crystal  space group  system  theory  remark  ²⁷Al quadrupolar coupling constant [MHz]  net spin within the atom's Voronoi cell [electrons]
θ-Al2O3  C2/m, no. 12  hydrogen at an interstitial site, charge 0, spin 1/2, about Cs symmetry, nucleus: Al with 4 O at 1.76 to 1.82 Å and 1 H at 1.98 Å, 1.98 Å from the atom with the most spin, mean of 2 alike  r2SCAN on HSE06 geometries  this charge is never the stable one  4.28  0.024
wurtzite AlN  P63mc  As on Al's site, charge -3, spin 1/2, about C1 symmetry, nucleus: Al with 4 N at 1.86 to 1.90 Å, 4.8 Å from the atom with the most spin  r2SCAN on HSE06 geometries  this charge is never the stable one  -2.77  0.009